DFT results

formula, case, method, remark, result
"hydroxyl-terminated monoclinic-phase HfO2(001) carrying 7.6 bridging OH groups per nm², after 7.6 OH groups per nm² were each replaced by one Br", "reaction OH(surface) + 1/2 Br2(g) → Br(surface) + 1/2 O2(g) + 1/2 H2(g), 1.05 nm² surface cell", rev-vdW-DF2//r2SCAN+rVV10, not checked against measurements, "integral reaction energy at this coverage, averaged from zero coverage 2.19 eV"
"α-cristobalite SiO2(101) carrying 4.9 Q3 silanols per nm², with 1.2 OH per nm² exchanged for Cl", "reaction OH(surface) + HCl(g) → Cl(surface) + H2O(g), 1.63 nm² surface cell", HSE06//r2SCAN+rVV10, not checked against measurements, "integral reaction energy at this coverage, averaged from zero coverage 0.18 eV; coverage-averaged reaction energy, 0.6 nm⁻² → this coverage 0.19 eV"
"bare Mo(100) following fluorine adsorption, 5.1 × 10¹⁴ cm⁻² F added", "reaction F(g) → F(surface), 0.79 nm² surface cell", rev-vdW-DF2//r2SCAN+rVV10, r2SCAN+rVV10 missed its lab check; r2SCAN+rVV10's magnetism here may be an artefact, "integral reaction energy at this coverage, averaged from zero coverage -5.51 eV"
clean InP(110) surface after uptake of 5.4 H atoms/nm², "reaction 1/2 H2(g) → H(surface), 1.47 nm² surface cell", rev-vdW-DF2//r2SCAN+rVV10, r2SCAN+rVV10 missed its lab check on metals, "integral reaction energy at this coverage, averaged from zero coverage -0.17 eV; coverage-averaged reaction energy, 4.1 nm⁻² → this coverage -0.27 eV"